First-principles data

[HSE06] tetragonal ordered In0.4Ga0.4Al0.2As [I-4m2, no. 119]: calculated lowest direct bandgap = 1.100 eV